Calculated properties

Compound & Symmetry & System & Method & Result \\
\hline
VOBrI & - & two-dimensional structure & PBE & mean distance to the nearest neighbour 2.155 Å; height between the outermost atoms 3.825 Å; lattice constant b 7.598 Å; mean distance from the V site to its first shell of neighbours 1.654 Å \\
Ge3Si3N8 & P-6, #174 & +2.4% biaxial strain parallel to (0001) & PBEsol+D3(BJ) & computed band gap 2.63 eV \\